DFT results

Hf3S5Te, freestanding sheet by GGA-PBEsol (remark: doubtful) -> E_vac − E_CBM 5.1 eV
In2AlP2Sb [Imm2], (010) surface, 10.7 Å film by GGA-PBE -> E_vac − E_CBM 4.1 eV
β-Sn3N4 [#176], (0001) slab, film thickness 8.6 Å by GGA-PBEsol -> E_vac − E_CBM 5.7 eV
KF [Fm-3m], (110) surface, 5.6 Å film by GGA-PBEsol -> E_vac − E_CBM 1.0 eV
SnGeO4 [#65], (0 1 0) slab, film thickness 9.8 Å by GGA-PBE -> E_vac − E_CBM 6.5 eV
trigonal Te, (0001) slab, film thickness 5.9 Å by DFT-LDA -> E_vac − E_CBM 5.1 eV [experimental value: Te (P3121): electron affinity = 4.44 eV (298 K)]
Ga8Se5S3, freestanding sheet by GGA-PBE (remark: doubtful) -> E_vac − E_CBM 3.7 eV
Sb2Te3 [#166], freestanding sheet, thickness of 2 layers by PW91 -> E_vac − E_CBM 3.5 eV
Ga2Al3As5 [R3m], (11-20) surface, 4.1 Å film by GGA-PBE -> E_vac − E_CBM 3.7 eV
HfZr2TiS8 [#38], freestanding sheet, 1L nanosheet by HSE (remark: doubtful) -> E_vac − E_CBM 5.3 eV
InSc2N3 [#164], (10-10) slab, film thickness 11.2 Å by DFT-LDA -> E_vac − E_CBM 3.8 eV
CdZnSe2 [R3m], (11-20) surface, 4.2 Å film by HSE06@PBE -> E_vac − E_CBM 3.5 eV